Compound	Symmetry	System	Theory	Result
HgCd$_{2}$Mg$_{3}$S$_{6}$	P3m1	-	DFT-HSE06	lowest optical phonon at the zone centre (negative if imaginary) 26.88 cm⁻¹
RhAsTe	Pca2$_{1}$	-	DFT-r2SCAN	lowest optical phonon at the zone centre (negative if imaginary) 107.5 cm⁻¹; mean lattice thermal conductivity at 300 K 16.95 W/(m K); mean lattice thermal conductivity at 300 K with a single isotope of each element 17.70 W/(m K)
Zn$_{2}$PtHf$_{3}$	P$\bar{3}$m1	-	PET-OMat-S (machine-learned potential)	lowest optical phonon at the zone centre (negative if imaginary) 32.96 cm⁻¹
ordered Mg$_{0.5}$Hg$_{0.5}$S	R3m	at 1 GPa	DFT-r2SCAN	lowest optical phonon at the zone centre (negative if imaginary) 43.36 cm⁻¹; mean lattice thermal conductivity at 300 K 3.027 W/(m K); lattice thermal conductivity across the c axis at 300 K 3.926 W/(m K); lattice thermal conductivity along the c axis at 300 K 1.230 W/(m K); mean lattice thermal conductivity at 300 K with a single isotope of each element 3.074 W/(m K)
ordered Ga$_{0.5}$In$_{0.5}$P$_{0.5}$Sb$_{0.5}$	I2$_{1}$2$_{1}$2$_{1}$	-	DFT-HSE06	lowest optical phonon at the zone centre (negative if imaginary) 62.63 cm⁻¹
MgCa$_{2}$N$_{2}$	C2/m	+1% biaxial strain in the (001) plane	DFT-r2SCAN	lowest optical phonon at the zone centre (negative if imaginary) 143.9 cm⁻¹
B2PAs	Pmc21	+1.2% biaxial strain in the (001) plane	DFT-HSE06	lowest optical phonon at the zone centre (negative if imaginary) 146.2 cm⁻¹
Nb$_{2}$SrBa$_{3}$O$_{9}$	P$\bar{3}$m1	+2% uniaxial strain along [11-20]	DFT-PBEsol	lowest optical phonon at the zone centre (negative if imaginary) -112.2 cm⁻¹; mean electronic relative permittivity 4.594; long-wavelength refractive index (mean over directions) 2.143